First-principles data

With PBEsol, we obtain for lead titanium tin oxide (Pb₂TiSnO₆) [Fm3̄m] (-1% [110] uniaxial strain) an energy relative to the unstrained cell of 0.557 meV/atom and a uniaxial stress, positive in tension of -1.597 GPa. With Tersoff (force field), we obtain for Ge13Si3 [Cm] (-1.5% uniaxial strain along [010]) an energy relative to the unstrained cell of 2.262 meV/atom and a uniaxial stress, positive in tension of -2.155 GPa. Calculations on a sheet of PbSnO2 (-0.75% uniaxial strain along a shortest lattice vector) with PBEsol yield an energy relative to the unstrained cell of -0.024 meV/atom and a uniaxial stress, positive in tension of 0.016 N/m. With r2SCAN, we obtain for kesterite-type Cu₂ZnGeTe₄ (-0.8% equibiaxial strain in (001)) an energy relative to the unstrained cell of 0.842 meV/atom and a mean in-plane stress, positive in tension of -0.617 GPa.